Task: estimate the GGA-PBEsol result for Na2CO3 in P21/m, #11.
Answer: ⟨d_NN⟩ (Na site, 3-fold coordination) 2.346 angstrom

Task: estimate the GGA-PBEsol result for NaSnH in P21/m, #11.
Answer: ⟨d_NN⟩ (Na site, 3-fold coordination) 2.461 angstrom